First-principles data

Calculations on the initial uptake of MoCl5 after the inhibitor pyridine (100 Pa; a full layer wherever it stays) on clean Mo(110) surface versus an a-SiO2 surface with 4.1 OH groups per nm² (partial pressure of the precursor: 10 Pa) with transition-state theory on r2SCAN+rVV10 (no better than guessing on published processes) (remark: this method missed its lab check on sticking probabilities; first steps on ideal surfaces, not a film's selectivity; one patch of a glass that a learned potential made; the limits are for a further step that takes 1 s or no time; the slab has a lower form; this approach missed its lab check on selectivity; uptake on Mo(110) may be too high; uptake on SiO2 may be too low) yield a lower limit of log10 of the uptake rate on Mo(110) over that on SiO2 (550 °C) of -2.5 and a upper limit of log10 of the uptake rate on Mo(110) over that on SiO2 (550 °C) of 2.2.